Computed values

LDA gives TiNbN2 [P4/mmm] a density of states within about 0.4 eV of the Fermi level of 0.449 states/eV per atom. PBEsol predicts that Zn2STe [P3m1] (remark: doubtful: the gap is so narrow that the bands may be inverted) has a hole mass (harmonic mean over directions) of 0.217 m_e. rSCAN gives Rb2LiOs2O6 [R-3] a largest spin moment on one atom of 0.427 μB. r2SCAN gives AlF3 [Pm-3m] (+2% biaxial strain in the (001) plane) a density of 2.906 g/cm³, a mean distance to the nearest neighbour of 1.810 Å, a shortest distance from F to its first shell of neighbours of 1.787 Å, a longest distance from F to its first shell of neighbours of 1.832 Å and a strain normal to the (001) plane of -0.505 %. In the lab, unstrained AlF3 (R-3c) shows a density of 3.07 g/cm³ (288 to 298 K).